First-principles data

Task: estimate the ωB97M-V/SMD//B3LYP-D4 with no outer waters result for aqueous [Co(C6H4O2)(OH)(H2O)]⁻ (distorted tetrahedral, quartet, ligand bound by 2 phenolic O; ligand, in any protonation state: catecholate).
Answer: Co partial atomic charge (IAO) 1.36 e, intrinsic atomic orbital charge on the catecholate ligand -1.67 e, q_IAO(OH ligand) -0.78 e, OH2 ligand group charge from intrinsic atomic orbital analysis 0.09 e, IAO charge on the most positive H 0.436 e and spin population ρs(Co) 2.74